Simulation summary

formula, case, theory, remark, result
Ga2O3(01-12) (R-3c)/CuBS2(101) (I-42d) stack, -, r2SCAN+rVV10 with HSE06 band edges, -, VBO (Ga2O3 relative to CuBS2) -2.21 eV; CBO (Ga2O3 relative to CuBS2) -0.31 eV
Mo2N(001) (I4_1/amd) covered by ZrO2(111) (Fm-3m) (distorted by relaxation), -, r2SCAN+rVV10, it rests on a soft mode; an idealized interface; this method failed its lab check, inverse interfacial capacitance density including ionic relaxation -0.6 m²/F; EOT increase with ions allowed to relax -0.2 angstrom
substitutional Sn on Ge or Si sites at the Ge/Si(111) interface, 1.95×10¹⁴ per cm², HSE06 hybrid DFT, -, "energy of the substitutional solute deep inside the Si region, relative to the primary interface site 0.07 eV; E(Si site, 3rd atomic layer of Si) − E(main interface site) 0.06 eV; total energy with the impurity replacing Si in the first atomic layer of Si minus that with it at the main interface site 0.00 eV; energy of the substitutional solute deep inside the Ge region, relative to the primary interface site 0.10 eV"
"Hf5Si3 on top of Si(111), with interfacial Y", -, r2SCAN meta-GGA, -, areal energy density of the interface 0.64 J/m²
ZnSiAs2(100) (I-42d)/BaSiO3(001) (P2_12_12_1) stack, -, r2SCAN+rVV10 with HSE06 band edges, -, VBO (ZnSiAs2 relative to BaSiO3) 3.06 eV; CBO (ZnSiAs2 relative to BaSiO3) -1.70 eV
Ga2Te5(100) (I4/m)/Mg3Sb2(10-11) (P-3m1) stack, -, r2SCAN+rVV10 with HSE06 band edges, -, VBO (Ga2Te5 relative to Mg3Sb2) -0.52 eV; CBO (Ga2Te5 relative to Mg3Sb2) 0.46 eV
amorphous Ga0.6Y0.4O1.5/SiGe, -, r2SCAN meta-GGA, a learned potential made the glass; this method failed its lab check, density of the dielectric 4.951 g/cm³; optical dielectric constant of the insulator 3.507
ErMg(100) (Pm-3m) covered by PdCoO2(01-12) (R-3m), -, r2SCAN+rVV10, -, separation work 3.80 J/m²; d_min (film–substrate) 2.03 angstrom; contact potential difference Φ(PdCoO2) − Φ(ErMg) 1.91 eV
Pt2Si(001) contact to Si(001) with aluminum substituted for silicon at the interface, 1.69×10¹⁴ per cm², r2SCAN meta-GGA, the contact is strongly strained; an idealized interface; this method failed its lab check, "energy of the substitutional solute deep inside the Si region, relative to the primary interface site 1.29 eV; energy at the substitutional site in the seventh Si atomic layer relative to the main interface site 1.20 eV; E(Si site, 3rd atomic layer of Si) − E(main interface site) 0.84 eV; energy for Si-site substitution in the second atomic layer of Si with respect to the main interfacial site 0.93 eV; total energy with the impurity replacing Si in the first atomic layer of Si minus that with it at the main interface site 0.73 eV; ΔE vs. main interface site (Si site, Pt2Si atomic layer 1) 0.00 eV"
GdTaO4(001) (P2/c) covered by Y2BiO2(101) (I4/mmm), -, r2SCAN+rVV10, this method failed a lab check: work of separation, separation work 1.34 J/m²
potassium in tungsten at 700 K, -, r2SCAN meta-GGA, -, ΔG_seg at grain boundaries -2.588 eV; segregation energy at the most favorable site -3.403 eV; solute misfit volume 5.230 Å3
"amorphous ZrO2 with a largely disordered BeMo metal gate, with 2 O/nm² at the interface", -, r2SCAN meta-GGA, a learned potential made the glass; this method failed its lab check, WF_eff 3.972 eV
I4/mmm TiAl3(112) on P3121 GaPO4(10-10), -, r2SCAN+rVV10 with HSE06 band edges, this method failed a lab check: a barrier's change between two metals on one substrate, n-SBH 0.59 eV; p-SBH 6.13 eV
AlAs0.0625Sb0.9375/In0.25Al0.75Sb heterostructure (substrate: In0.125Al0.875Sb(001)), -, HSE06 with spin–orbit coupling, -, CBO (In0.25Al0.75Sb relative to AlAs0.0625Sb0.9375) 0.147 eV; VBO (AlAs0.0625Sb0.9375 relative to In0.25Al0.75Sb) -0.128 eV; calculated band gap of AlAs0.0625Sb0.9375 1.389 eV; calculated band gap of In0.25Al0.75Sb 1.408 eV
Sr2Ta2O7(010) (Cmcm)/Au2O3(110) (Fdd2) stack, -, r2SCAN+rVV10 with HSE06 band edges, -, VBO (Sr2Ta2O7 relative to Au2O3) -1.16 eV; CBO (Sr2Ta2O7 relative to Au2O3) 0.70 eV
AlSb(110) (F-43m)/InP(110) (F-43m) stack, -, r2SCAN+rVV10 with dielectric-dependent hybrid r2SCAN band edges, this method missed its lab check, CBO (AlSb relative to InP) 0.89 eV
NbTa on amorphous HfSiO4, -, r2SCAN meta-GGA, a learned potential made the glass; this method failed a lab check: effective work function on HfO₂, WF_eff 4.131 eV
Li on top of α-Ga2O3(0001), -, r2SCAN with HSE06 band edges, this method failed its lab check, n-SBH -0.19 eV; p-SBH 4.81 eV
Pnma HfSi(210) on I4/mmm WSi2(001), -, r2SCAN+rVV10, -, separation work 2.73 J/m²; d_min (film–substrate) 2.27 angstrom; contact potential difference Φ(HfSi) − Φ(WSi2) -0.45 eV
BaAgSb(10-10) (P6_3/mmc) covered by YSi2(11-20) (P6/mmm), -, r2SCAN+rVV10, -, d_min (film–substrate) 2.40 angstrom; dipole-induced potential shift at the interface 0.04 eV
I41/amd Zr9S2(110) on Fm-3m CaF2(110), -, r2SCAN+rVV10, -, d_min (film–substrate) 2.21 angstrom; dipole-induced potential shift at the interface 2.07 eV
CuAu(101) on Si-ended Ti3SiC2(0001) (312 MAX structure), -, r2SCAN+rVV10, -, "ideal work of separation (W_sep) 2.77 J/m²; effective work of adhesion min(W_sep, 2γ_metal) 2.77 J/m²; angle of contact 13 degrees; interlayer distance at the interface 1.92 angstrom"
Au(001) on Li2CO3(001) (zabuyelite structure), -, r2SCAN+rVV10 with HSE06 band edges, -, n-SBH 4.25 eV
CaSnF6(11-20) (R-3) covered by TbPO4(110) (I4_1/amd), -, r2SCAN+rVV10, -, separation work 0.97 J/m²; d_min (film–substrate) 2.02 angstrom; dipole-induced potential shift at the interface 0.51 eV